| crystal | symmetry | case | theory | remark | result | measured |
|---|---|---|---|---|---|---|
| AlIn2P3 | Imm2, no. 44 | (100)-oriented surface, 8.1 Å film | PBEsol | - | surface formation energy 0.77 J m⁻² | - |
| MoWSe2Te2 | P3m1, no. 156 | neutral missing Te atom (v_Te) (next to 3 Mo), 24-atom cell | LAK | - | total spin moment ms of the cell 0.001 Bohr magnetons; largest on-site spin moment 0.002 Bohr magnetons | - |
| ZrSSe | P3m1, no. 156 | 2D sheet, 2 layers | LDA | doubtful | conduction band minimum below the vacuum level 5.45 eV | - |
| AlB2-type tantalum diboride | - | (11-20)-oriented surface, 9.3 Å film | rev-vdW-DF2 | doubtful: it includes the strain energy of another functional's geometry | surface formation energy 2.67 J m⁻² | - |
| Hf2MgO5 | Cmcm, no. 63 | (010)-oriented surface, 10.4 Å film | PBEsol | - | ionization potential 7.12 eV | - |
| MoTiN2 | P-6m2, no. 187 | - | MACE-MPA-0 (machine-learned potential) | - | Hill-averaged shear modulus GH 140.6 GPa; Young's modulus E in the Hill approximation 371.5 GPa; elastic stiffness coefficient c11 580.6 GPa; elastic stiffness coefficient c12 240.0 GPa; elastic stiffness coefficient c13 189.9 GPa; elastic stiffness coefficient c33 723.8 GPa | - |
| Cd3Zn2S3Se2 | R3m | - | PET-MAD-S 1.6+D3(BJ) (machine-learned potential) | - | elastic stiffness coefficient c44 16.54 GPa; νH 0.356; longitudinal sound velocity vl (polycrystalline) 4.150 km/s; transverse elastic wave velocity in the polycrystal 1.964 km/s; Debye temperature (elastic) 228.5 K | - |
| SnSi2O6 | C222 | - | RPBE | - | formation energy from the elements -2.06 eV per atom | - |
| germanium diselenide (GeSe2) | I-42d, no. 122 | (110)-oriented surface, 10.7 Å film | GLLB-SC | - | calculated smallest direct gap 2.827 eV | bulk GeSe2 (P21/c): band gap 2.5 eV (crystalline) |
| GaInSeTe | P-6m2, no. 187 | P substitutional on Te (P_Te), 1 in 8 | PET-OMat-S (machine-learned potential) | doubtful: it includes the strain energy of another functional's geometry | energy of substitution 0.87 eV | - |
| TaSiC2 | R3m, no. 160 | - | PBEsol | without LO-TO splitting | highest-frequency Γ mode without LO–TO splitting 719 cm-1 | - |
| B2 FeRh | Pm-3m | (110) surface, 12.8 Å film | optB88-vdW | doubtful: it includes the strain energy of another functional's geometry | surface formation energy 2.21 J m⁻² | - |
| ordered Ga0.5Al0.5N | Cm, no. 8 | (010)-oriented surface, 4.8 Å film | PBE | - | surface formation energy 2.01 J m⁻² | - |
| Hf3Se2S4 | - | 2D sheet | PET-MAD-S 1.6 (machine-learned potential) | - | average two-dimensional elastic modulus E2D 67.76 N/m | - |
| ordered Sc0.5Al0.5N | - | (11-20) slab, about 8 Å thick ({110} on the underlying cubic axes), with Ga for the outermost Al | PBEsol | - | calculated smallest direct gap 0.731 eV | - |
| ordered Ge0.5Si0.5O2 | Pmn2_1, no. 31 | (010)-oriented surface, 8.7 Å film | HSE06@PBE | - | conduction band minimum below the vacuum level 4.70 eV | - |